Simulation summary

MACE-MPA-0 (machine-learned potential) predicts that Ge$_3$Si$_3$N$_8$ [C2] ((001) in-plane biaxial strain of +1.5%) has an energy relative to the unstrained cell of 6.494 meV/atom and a mean in-plane stress, positive in tension of 6.307 GPa.
LDA predicts that FeNiSSe [Pmm2] (remark: doubtful: it includes the strain energy of another functional's geometry) has a formation energy of -0.41 eV/atom.
PBEsol gives ZrTiS4 [P2/c] a mean distance from the S site to its 3 nearest neighbours of 2.460 Å.
LDA gives Li$_2$N$_2$S$_3$O$_3$ [C2] (+1% strain applied along the [100] axis) an energy relative to the unstrained cell of 0.259 meV/atom and a uniaxial stress, positive in tension of 0.644 GPa.